amorphous In-Ga-Zn oxide (In:Ga:Zn = 3:1:1), O atom (bonded to 3 In and 1 Zn at 2.00 to 2.26 Å), defect-free, quenched sample 6 | r²SCAN (remark: such values missed their lab check; a learned potential made the glass) | ¹⁷O NMR quadrupolar coupling parameter C_Q: 3.90 MHz | asymmetry parameter of the nuclear quadrupole interaction: 0.48
a-InGaO (In:Ga = 1:5), O atom (bonded to 3 Ga; to 4 Ga without the defect; 3.36 Å from the defect) at an O vacancy holding two H (charge 0; as two H on metals; the missing O was bonded to 1 In and 2 Ga; nearest metals Ga at 2.0 Å, In at 2.0 Å, Ga at 2.4 Å, Ga at 3.0 Å and Ga at 3.2 Å) | LAK on r²SCAN geometries (remark: such values missed their lab check; a learned potential made the glass) | ¹⁷O NMR quadrupolar coupling parameter C_Q: 4.28 MHz